Q: What does PET-OMat-S (machine-learned potential) give for ordered ScCoSn0.5Si0.5 in Fmm2, no. 42 (remark: doubtful: the cell and its end members may not have kept one structure)?
A: The mixing energy relative to ScCoSn and ScCoSi in the Fmmm structure is 42.21 meV atom⁻¹.